monoclinic Pb₃O(OH)₂I₂ (C2/m, monoclinic); HSE; calculated VBM–CBM gap: 3.17 eV
LiAc3V2O9 (C2); HSE; calculated VBM–CBM gap: 2.44 eV
orthorhombic Y₃In₁₁ (Immm, orthorhombic); r²SCAN; calculated VBM–CBM gap: 0.00 eV
Ba2Hf3O8 (C2/m); GW (G₀W₀@r²SCAN); calculated VBM–CBM gap: 6.35 eV
monoclinic Hg₃SbI₃ (Pm, monoclinic); HSE; calculated VBM–CBM gap: 1.08 eV
rhombohedral Cu₃GaTe₄ (R3m, rhombohedral); HSE; calculated VBM–CBM gap: 0.00 eV
orthorhombic La₇VO₇Se₅ (Cmcm, orthorhombic); r²SCAN; calculated VBM–CBM gap: 0.81 eV
monoclinic Sb₂OSe₂ (C2/m, monoclinic); GW (G₀W₀@r²SCAN); calculated VBM–CBM gap: 1.59 eV
monoclinic InSeBr (C2/m, monoclinic); HSE; calculated VBM–CBM gap: 2.26 eV
rhombohedral MnIO₂ (R-3m, rhombohedral); HSE; calculated VBM–CBM gap: 0.00 eV
monoclinic Na₂CeGeSe₄ (P2/m, monoclinic); HSE; calculated VBM–CBM gap: 1.02 eV
rhombohedral Sc₂Fe₂Co₁₅ (R-3m, rhombohedral); r²SCAN; calculated VBM–CBM gap: 0.00 eV
orthorhombic Ti₅Rh₂In₄ (Pbam, orthorhombic); r²SCAN; calculated VBM–CBM gap: 0.00 eV
monoclinic La₆SbAs₅ (C2/m, monoclinic); HSE; calculated VBM–CBM gap: 0.00 eV
rhombohedral Au₂InSb (R-3m, rhombohedral); HSE; calculated VBM–CBM gap: 0.00 eV
monoclinic LaCeI₄ (P2/m, monoclinic); HSE; calculated VBM–CBM gap: 0.00 eV